Computed values

| formula | symmetry | system | functional | length of the most stretched Ga–As bond at 21.1% biaxial strain [Å] | length of the most stretched Ga–As bond at 22% biaxial strain [Å] | length of the most stretched Ga–As bond at 22.5% biaxial strain [Å] | length of the most stretched Ga–As bond at 23% biaxial strain [Å] |
|---|---|---|---|---|---|---|---|
| GaAs | F-43m | in biaxial tension in (100), equal strains in the plane, free along its normal | r2SCAN meta-GGA | 2.650 | 2.655 | 2.657 | 2.644 |